DFT results

transition-state theory on ωB97M-V//r2SCAN+rVV10 run on amorphous SiO2 with 4.1 OH per nm², reaction [C11H19O2]* + Ru(tmm)(CO)3 → [C11H19O2]Ru(tmm)(CO)2* + CO (Ru(tmm)(CO)3 = tricarbonyl(trimethylenemethane)ruthenium) at a full inhibitor layer of 2,2,6,6-tetramethyl-3,5-heptanedione (enol) (bound by Hthd + OH* → C11H19O2* + H2O; 1.4 per nm²), less one molecule per cell,, 1.45 nm² cell, gas at 10 Pa (remark: not checked against measurements; from a constrained structure, not a true saddle; one patch of a glass that a learned potential made; the slab has a lower form; with estimated vibrations) finished: common logarithm of the forward reaction rate coefficient (per second, from the adsorbed state) at 250 °C = -28.3